Simulation summary

1. CuAl$_{3}$P$_{2}$S$_{2}$ [P$\bar{4}$m2]: hybrid DFT (HSE06) V/N 19.6 Å³/atom